{"compound": "clean bixbyite-type In2O3(111)", "system": "etch step *OH + *OH → *O + H2O(g) (H2O forming from OH and a neighbouring OH; once the site has reacted with 2 HCl), in-plane cell area of 1.78 nm²", "method": "HSE06-D3(BJ)//r2SCAN+rVV10", "remark": "not checked against measurements; the initial surface may have a lower form", "activation barrier [eV]": 1.51}
{"compound": "A-lanthanum oxide", "system": "F substituting for O adjacent to an O vacancy, charge -1, spin 1, on the O site with 6 La at a mean 2.73 Å and the O site with 4 La at a mean 2.39 Å, about Cs symmetry, nucleus: O with 4 La at 2.32 to 2.41 Å, 4.54 Å from the atom with the most spin, mean of 2 alike", "method": "r2SCAN on HSE06 geometries", "quadrupole coupling eQVzz/h of ¹⁷O [MHz]": 0.84, "net spin on the atom (in its Voronoi cell) [electrons]": 0.035}
{"compound": "N2O(ads) → N2(ads) + O(ads) on Ru(0001) with 1.3 nm⁻² of preadsorbed 1,5-cyclooctadiene", "system": "1.59 nm² cell, cod: 1,5-cyclooctadiene", "method": "harmonic transition-state theory on optB88-vdW//rev-vdW-DF2", "remark": "the same calculation in rev-vdW-DF2 missed its lab check on clean surfaces' barriers", "log10 of the forward rate constant in s⁻¹ (200 °C)": 12.4, "log10 of the forward rate constant in s⁻¹ (300 °C)": 12.6, "log10 of the forward rate constant in s⁻¹ (400 °C)": 12.7, "log10 of the backward rate constant in s⁻¹ (300 °C, per site at unit coverages)": -12.9, "log10 of the reaction probability per collision from the gas (300 °C, if the layer doesn't block it)": 0.0}
{"compound": "α-cristobalite SiO2(101) with 4.9 single silanols per nm², then modified (added HF: 4.9 per nm²)", "system": "recoil ejection of F from the surface, kick along the outward normal to the F atom, which has no covalent bonds to the surface and lies 1.97 Å below the highest atom, 1.63 nm² cell at 0 K, one trajectory after a recoil of 3.608 eV, the departing fragment being the kicked atoms with any ligands that hung on them, less any that have broken away", "method": "r2SCAN molecular dynamics", "remark": "may be off, as the trajectory didn't conserve energy well", "rise of the departing fragment (at 8.79 fs) [Å]": 0.50, "rise of the departing fragment (at 23.79 fs) [Å]": 1.03, "rise of the departing fragment (at 39.16 fs) [Å]": 1.53, "rise of the departing fragment (at 53.6 fs) [Å]": 2.01, "rise of the departing fragment (at 68.94 fs) [Å]": 2.53, "rise of the departing fragment (at 84.17 fs) [Å]": 3.03}
{"compound": "wurtzite aluminum nitride", "system": "Mg substituting for Al adjacent to Ti substituting for Al, charge -1, spin 1/2, about Cs symmetry, nucleus: Al with 4 N at 1.87 to 1.91 Å, 3.18 Å from the atom with the most spin, mean of 2 alike", "method": "PBEsol on HSE06 geometries", "remark": "the isotropic part lacks core polarization", "isotropic ²⁷Al hyperfine coupling a [MHz]": 11.4, "axial ²⁷Al hyperfine coupling b (A∥ = a + 2b) [MHz]": 1.18}
{"compound": "zinc-blende GaP", "space_group": "F-43m", "system": "Os on Ga's site, net spin 1 μB at charge 0 and 2 μB at charge -1", "method": "hybrid DFT (HSE06)", "remark": "the spin is unsure; such energies were too low in their lab check", "vertical emission energy if radiative (electron capture at charge 0) [eV]": 0.57, "vertical photoionization energy (electron release from charge -1) [eV]": 0.92, "vertical emission energy if radiative (hole capture at charge -1) [eV]": 1.34, "vertical photoionization energy (hole release from charge 0) [eV]": 1.69}
{"compound": "t-HfO2 (101) slab in vacuum (P42/nmc, 5 cation layers)", "system": "hkl in the 3.6 × 3.6 × 5.2 Å cell setting, O → 2 Cl substitution at a coverage of 1 per 45 Å² on each surface", "method": "r2SCAN+rVV10", "remark": "not checked against measurements; the bare film is only metastable", "energy change from the bare film (per O replaced by 2 Cl, taking up HCl and giving off H2O, negative if favorable) [eV]": -2.278, "change in ionisation energy from the bare film (from the bulk band edge, mean of both faces) [eV]": 1.01}
{"compound": "the aqueous cleavage of the Si-O bond of Si(OH)F2-OSi(OH)3 (a cluster model of SiO2) by OH⁻ with N(CH3)4⁺", "system": "3 further explicit waters, etchant at 1 mol/L, its parts already together, associative path", "method": "ωB97M-V/SMD//B3LYP-D4", "remark": "this method missed its lab check", "Gibbs energy of the reactant complex relative to the separated reactants (25 °C) [kJ/mol]": -59.6, "Gibbs energy of the first intermediate relative to the separated reactants (adduct, 25 °C) [kJ/mol]": -16.8, "Gibbs energy of the second transition state relative to the separated reactants (2 H transfers, 25 °C) [kJ/mol]": -15.7, "Gibbs energy of the second intermediate relative to the separated reactants (adduct, 25 °C) [kJ/mol]": -88.5, "Gibbs energy of the third transition state relative to the separated reactants (Si-O breaks, 25 °C) [kJ/mol]": -15.1, "Gibbs energy of the product complex relative to the separated reactants (25 °C) [kJ/mol]": -40.4}
{"compound": "bare wurtzite ZnO(10-10)", "system": "ordered monolayer of the carboxylic acid C5H10O2 (R-COOH → RCOO* + H*, R = butyl, H* on a surface anion), molecular coverage 2.98 nm⁻², 1 per periodic cell", "method": "optB88-vdW on rev-vdW-DF2 geometries", "remark": "not checked against measurements", "reaction energy per molecule (from the uncoated surface and the gas, negative if favourable) [eV]": -2.87}
{"compound": "ordered Hf0.5Zr0.5O2", "space_group": "Pc", "system": "Mg substituting for Hf adjacent to interstitial H, spin-polarized, total moment 0 μB at charge state +1 and 1 μB at charge state 0", "method": "HISS", "remark": "one charge is never the lowest (negative U); one vibration describes it poorly; from an extrapolated curve; such barriers missed their lab check, and real ones can be far lower", "classical capture barrier from the configuration-coordinate curves (electron capture at charge +1) [eV]": 0.03, "Marcus capture barrier (electron capture at charge +1) [eV]": 0.00}
{"compound": "indium gallium oxide (amorphous, 1 In per 5 Ga)", "system": "O atom (bonded to 3 Ga; 2.79 Å from the defect) at an O vacancy holding two H (charge +2; as one H on metal and a hydroxyl; the missing O was bonded to 3 Ga; nearest metals Ga at 1.8 Å, Ga at 2.1 Å, Ga at 2.1 Å, Ga at 3.1 Å and Ga at 3.6 Å)", "method": "HSE06 on r2SCAN geometries", "remark": "such values missed their lab check; a learned potential made the glass", "quadrupole coupling C_Q of ¹⁷O [MHz]": 4.37}
{"compound": "cubic ordered Si0.5Ge0.5", "space_group": "F-43m", "system": "knocked-on silicon atom, E_PKA = 29.7 eV, one run, T = 0 K, 144 atoms, CN = 4 (Ge), initial velocity along [-1 0.15 0.55], 46° off the PKA→bonded neighbor vector, impact parameter b = 1.1 Å to Ge 4.5 Å ahead", "method": "PBEsol on r2SCAN geometries", "remark": "not checked against measurements", "energy stored in the relaxed damage [eV]": 2.48}